Simulation summary

formula	system	theory	remark	E_mix (reference: CdTiCl₆ and CdTiBr₆ sheets of the same type) [meV per atom]
CdTiBr₃Cl₃	2D form	PBEsol	doubtful: the cell and its end members may not have kept one structure	-2.237